{"compound": "(100) VPtB surface", "space_group": "Cmcm", "system": "9.3 Å thick film", "method": "HSEsol", "remark": "doubtful: it includes the strain energy of another functional's geometry", "surface energy σ [J/m²]": 3.24}
{"compound": "Zr2Ti2Fe2As3", "space_group": "Amm2", "method": "v2-sregTM", "density of states within about 0.4 eV of the Fermi energy [states/eV per atom]": 0.873}
{"compound": "Ti3V2CrC6", "space_group": "C2/m", "system": "scandium replacing titanium (Sc_Ti) (site 1 of 2), on 1 of 6 sublattice sites", "method": "PBEsol+DMFT", "highest long-lived on-site d-electron moment in the paramagnetic (PM) phase [μB]": 0.500, "maximum instantaneous local moment of a d shell [μB]": 1.946}
{"compound": "CoCu6Al", "space_group": "R-3m", "system": "(11-20) surface, 10.1 Å film", "method": "PBEsol", "surface energy σ [J/m²]": 1.73}
{"compound": "(11-20) lanthanum scandium oxide surface", "space_group": "P-6m2", "system": "11.9 Å thick film", "method": "mBEEF", "remark": "doubtful: it includes the strain energy of another functional's geometry", "surface energy σ [J/m²]": 1.60}
{"compound": "Ga2Al2PAs3", "space_group": "Fmm2", "system": "neutral native arsenic interstitial (As_i), calculated in a cell of 40 atoms", "method": "MGGAC", "calculated widest gap in the density of states around E_F [eV]": 0.931, "calculated electronic gap between occupied and empty levels [eV]": 0.000}
{"compound": "Pd8AuSn2", "space_group": "Immm", "method": "r2SCAN", "cell length a [Å]": 4.167, "b [Å]": 7.261, "unit-cell parameter c [Å]": 12.06, "crystal density [g/cc]": 11.70, "mean nearest-neighbor separation [Å]": 2.713, "shortest interatomic contact [Å]": 2.687}
{"compound": "NaLiMnI2Br2", "space_group": "C2", "method": "r2SCAN", "mean atomic volume [Å3/atom]": 33.8}
{"compound": "(110) Rb2PdF3Br surface", "space_group": "Amm2", "system": "7.2 Å thick film", "method": "r2SCAN", "remark": "doubtful: the cells may differ in a second way, such as a distortion that only some of them made, so their differences needn't come from the stated change", "VBM depth below vacuum [eV]": 5.12}
{"compound": "(11-20) PdNi3 surface", "space_group": "R-3m", "system": "7.7 Å thick film", "method": "HSE06", "total magnetic moment per atom [μB/atom]": 0.71}
{"compound": "InCrO3", "space_group": "R-3", "system": "neutral indium on the chromium site (InCr), calculated in a cell of 40 atoms", "method": "PBEsol", "total magnetic moment per cell [μB]": 21, "largest on-site spin moment [μB]": 2.519}
{"compound": "Rb3KS2", "space_group": "P-4m2", "system": "Bi substituting for S, 1 in 8", "method": "r2SCAN", "calculated widest gap in the density of states around E_F [eV]": 0.820, "calculated electronic gap between occupied and empty levels [eV]": 0.430}
{"compound": "rubidium(I) oxide", "space_group": "R-3m", "method": "HSE06", "calculated minimum direct band gap [eV]": 1.680}
{"compound": "Rb2TcF6", "space_group": "P-3m1", "system": "neutral fluorine vacancy (VF), 27-atom supercell, referenced to the pure elements", "method": "PET-MAD-S 1.6 (machine-learned potential)", "E_f [eV]": 4.56}
{"compound": "Sr2MgIr4Ge3", "space_group": "P-4m2", "system": "zinc replacing magnesium (ZnMg), on 1 of 4 sublattice sites", "method": "MACE-MPA-0 (machine-learned potential)", "ΔE_sub [eV]": 0.17}
{"compound": "(110) CoPt3 surface", "space_group": "P4/mmm", "system": "3.8 Å thick film", "method": "PBEsol", "density of states within about 0.2 eV of the Fermi energy [states/eV per atom]": 1.680, "degree of spin polarisation around E_F [%]": -26.87, "largest on-site spin moment [μB]": 2.044}
{"compound": "YNb2B6", "space_group": "P6/mmm", "method": "HSE06", "remark": "doubtful: it includes the strain energy of another functional's geometry", "E_form [eV per atom]": -0.78}
{"compound": "BeHgS2", "space_group": "Pmn21", "method": "vdW-DF3-opt1", "calculated minimum direct band gap [eV]": 1.024}
{"compound": "VPd12", "space_group": "Im-3", "system": "gold replacing palladium (Au_Pd), on 1 of 24 sublattice sites", "method": "r²SCAN+SOC", "density of states within about 0.4 eV of the Fermi energy [states/eV per atom]": 1.153}
{"compound": "chalcopyrite zinc germanium diphosphide", "space_group": "I-42d", "system": "arsenic replacing zinc (AsZn), on 1 of 8 sublattice sites", "method": "r2SCAN", "cell length a [Å]": 5.503, "unit-cell parameter c [Å]": 10.71, "average of the 4 shortest interatomic distances from the doping site [Å]": 2.505, "relative change in volume per atom [%]": 1.856}
{"compound": "tetragonal Pt3Al", "space_group": "P4/mbm", "system": "niobium replacing platinum (NbPt) (site 3 of 3), on 1 of 24 sublattice sites", "method": "PBEsol", "ΔE_sub [eV]": -0.68}
{"compound": "(110) TiTcCoSn surface", "space_group": "F-43m", "system": "4.3 Å thick film", "method": "PBEsol", "surface energy σ [J/m²]": 1.98}
{"compound": "RaIn2P2", "space_group": "P63/mmc", "system": "neutral In vacancy, 30-atom cell, from the pure elements", "method": "r2SCAN", "E_f [eV]": 3.49}
{"compound": "(101) Ba3Mg2 surface", "space_group": "P4/mmm", "system": "8.4 Å thick film", "method": "PBEsol", "density of states within about 0.2 eV of the Fermi energy [states/eV per atom]": 1.403}